Calculations on Ti4SbN2S (space group P-6m2, #187) with DFT (PBEsol) yield a formation energy from the elements of -1.49 eV/atom.
Calculations on La2PdGe2 (space group C2/m, #12) with hybrid DFT (HSE06) (remark: doubtful: it includes the strain energy of another functional's geometry) yield a formation energy from the elements of -1.06 eV/atom.
With DFT (r2SCAN), we obtain for Li2HgSnS3Te (space group Cm, #8) a formation energy from the elements of -0.80 eV/atom.
Calculations on U2N2Te (space group I4/mmm, #139) with mBEEF (remark: doubtful: it includes the strain energy of another functional's geometry) yield a formation energy from the elements of -1.25 eV/atom.
Calculations on B6Sb (space group R-3m) with WC (remark: doubtful: it includes the strain energy of another functional's geometry) yield a formation energy from the elements of 0.02 eV/atom.
With MS1, we obtain for Gd2Mo3O12 (space group P-421m) (remark: doubtful: it includes the strain energy of another functional's geometry) a formation energy from the elements of -2.60 eV/atom.
Calculations on Ca3Ni7SiGe (space group R3m, #160) with hybrid DFT (HSE06) yield a formation energy from the elements of -0.32 eV/atom.
With optB88-vdW, we obtain for LaRh2P2 (space group I4/mmm, #139) (remark: doubtful: it includes the strain energy of another functional's geometry) a formation energy from the elements of -1.10 eV/atom.
Calculations on HfZr3Co4Ni4Zn4 (space group P-43m, #215) with MS-B86bl (remark: doubtful: it includes the strain energy of another functional's geometry) yield a formation energy from the elements of -0.32 eV/atom.
Calculations on ScTi4Rh5 (space group P4/mmm) with DFT (r2SCAN) yield a formation energy from the elements of -0.85 eV/atom.
With DFT (r2SCAN), we obtain for ScCrO4 (space group I41/amd, #141) a formation energy from the elements of -2.70 eV/atom.
With DFT (LDA), we obtain for Cu2SiSSe2 (space group Cmc21) (remark: doubtful: it includes the strain energy of another functional's geometry) a formation energy from the elements of -0.34 eV/atom.